When HfMo3Se2Te6 (space group P3m1, no. 156) ([0001] axis strained by +2.4%, remaining dimensions unchanged) is calculated with DFT-PBEsol, the density of states N(E) averaged over approximately E_F ± 0.4 eV is 0.237 states/eV per atom.
We ran r2SCAN+rVV10 on CdPbSe2 (space group Pmmn, no. 59) (remark: doubtful) and found that its orientationally averaged effective hole mass (harmonic average) is 0.239 m_0.
We ran TM on Cu8Fe2Pt (space group C2/m, no. 12) and found that its density of states N(E) averaged over approximately E_F ± 0.4 eV is 0.522 states/eV per atom, its degree of spin polarisation around E_F is -36.73 % and its largest atomic spin magnetic moment is 2.733 Bohr magnetons.
When Al6Ba4O12Te (space group I-43m, no. 217) is calculated with MACE-MPA-0 (machine-learned potential), the volume per atom is 20 Å^3/atom.
We ran DFT-PBEsol on P4Pt4Zr3 (space group I-42m, no. 121) and found that its volume per atom is 19 Å^3/atom.
When MoSe3TeTi (space group Cm, no. 8) (in the HfTiSe3Te lattice) is calculated with r2SCAN+rVV10, the average nearest-neighbor distance ⟨d_NN⟩ is 2.600 Å and the average Mo-site bond length (6 nearest neighbors) is 2.633 Å.
When TaVTi2Se8 (space group P-1) is calculated with rVV10, the formation energy is -0.9 eV per atom.
When BeCaO2 (space group I-42d) is calculated with hybrid DFT (HSE06), the volume per atom is 10 Å^3/atom.
We ran SevenNet-l3i5 (machine-learned potential) on CrMnTa2 (space group Fm-3m, no. 225) and found that its speed of sound (longitudinal, polycrystalline) is 4.754 km/s, its transverse sound velocity v_t of the polycrystalline aggregate is 1.525 km/s and its Θ_D (elastic) is 211.1 K.
We ran DFT-PBEsol on Ga2IrLa (space group Cmcm, no. 63) and found that its formation energy is -0.7 eV per atom.
We ran DFT (r2SCAN) on Nb10Ta (space group C2/m, no. 12) (10 GPa) and found that its volume per atom is 17 Å^3/atom.
We ran DFT (LDA) on CrZn (space group P4/nmm, no. 129) (AFM ↑↓↑↓) and found that its volume per atom is 12 Å^3/atom.
We ran MACE-MPA-0 (machine-learned potential) on murdochite-type Cu6O8Pb (6 GPa) and found that its volume per atom is 13 Å^3/atom.
We ran hybrid DFT (HSE06) on rhombohedral erbium oxyfluoride (+2% equibiaxial strain in (0001)) and found that its magnetization M is 1.0 μ_B/atom.
When As2La2SSc4 (space group Cm, no. 8) (-0.8% equibiaxial strain in (001)) is calculated with DFT (r2SCAN), the calculated energy band gap is 0.0 eV.
We ran DFT (r2SCAN) on HgSeTe4Zn4 (space group Cm, no. 8) (1.5 GPa) and found that its electron band mass is 0.10 m_0.